Simulation summary

crystal, symmetry, case, functional, result
Al2GeSe, #47, -, PBEsol, N(E) within ~0.4 eV of EF 0.266 states/eV per atom
CuY5Te4, #87, "Ag_{Cu} center, on 1 of 4 sublattice sites", r²SCAN+SOC, N(E) within ~0.4 eV of EF 0.515 states/eV per atom
InSrBa2, #99, -, BEEF-vdW, N(E) within ~0.4 eV of EF 1.213 states/eV per atom
Sn5Ge2Si5, #156, -, SCAN+rVV10, N(E) within ~0.4 eV of EF 0.087 states/eV per atom
Ga2Hf, #65, "neutral v_{Hf} center, 36-atom supercell", r2SCAN, N(E) within ~0.4 eV of EF 0.338 states/eV per atom
B2 CoTi, #221, "Pt_{Ti} center, on 1 of 16 sublattice sites", r2SCAN, N(E) within ~0.4 eV of EF 0.585 states/eV per atom; spin polarization P close to the Fermi level 43.69 %; net magnetic moment of the simulation cell (spin only) 11.55 μ_B; largest atomic spin magnetic moment 1.381 μ_B
NaBa2Ta3O9, P-3m1, "neutral B interstitial, 30-atom cell", PBEsol, N(E) within ~0.4 eV of EF 0.191 states/eV per atom
WNb3S8, #8, "Ta_{Nb} center (site 3 of 3), on 1 of 12 sublattice sites", HSE06, N(E) within ~0.4 eV of EF 0.447 states/eV per atom
PtCdSi, #62, -, r2SCAN, N(E) within ~0.4 eV of EF 0.291 states/eV per atom
Ni6InSn, P-6m2, "neutral In-on-Ni antisite (site 1 of 2), 24-atom cell", HISS, N(E) within ~0.4 eV of EF 0.335 states/eV per atom
ZnTi4, #139, "Nb_{Ti} center (next to 12 Ti), on 1 of 20 sublattice sites", r2SCAN, N(E) within ~0.4 eV of EF 1.139 states/eV per atom
MgNi5As2, C2/m, -, HSE03, N(E) within ~0.4 eV of EF 0.449 states/eV per atom
In5Ir, #140, "neutral v_{Ir} center, 24-atom supercell", PBEsol, N(E) within ~0.4 eV of EF 0.379 states/eV per atom
Pt3SeS3Te2, P3m1, "neutral Li interstitial, 36-atom cell", rVV10, N(E) within ~0.4 eV of EF 0.351 states/eV per atom
RuNi3Al4, Cmmm, "Co substituting for Ru, 1 in 4", r²SCAN+SOC, N(E) within ~0.4 eV of EF 0.469 states/eV per atom
Mo4Nb3Ti, #47, -, PBEsol, N(E) within ~0.4 eV of EF 0.943 states/eV per atom; Hill shear modulus 63.13 GPa; aggregate Young's modulus Y (VRH) 172.8 GPa; Hill-averaged Poisson ratio 0.369